First-principles data

r2SCAN+rVV10 predicts that a surface Cu atom (bonded to 9 Cu, and to 2 Al of the adsorbate; 0.1 Å above the adsorbate-free surface's top heavy atom) beside reacted Al2Cl6 (split into Al2Cl5 (on Cu) and Cl (on Cu)) on pristine copper (111) substrate (adsorption density 1.14 nm⁻²) (remark: other products may be lower) has a shortest Cu-Cu bond distance of 2.49 angstrom, a longest Cu–Cu bond of 2.63 angstrom, a closest Cu–Al contact distance to the adsorbate of 2.47 angstrom and a length of the longest copper–aluminum bond to the adsorbed species of 2.58 angstrom.